First-principles data

Calculations on a surface W atom (bonded to 10 W, and to F of the adsorbate; level with the adsorbate-free surface's top heavy atom; one of 2 alike) beside reacted hexafluorobutadiene (split into 3 × F (on W) and C4F3 (on W)) on bare W(110) (coverage 0.88 per nm²) with PBEsol ΔSCF on r2SCAN+rVV10 geometries (remark: its lab check passed, but had no case like this; other products may be lower) yield a core-level W 4f7/2 binding energy (from the Fermi level, calibrated to one measured line) of 31.37 eV and a core-level W 4f7/2 binding-energy shift (relative to the substrate's own line) of -0.03 eV.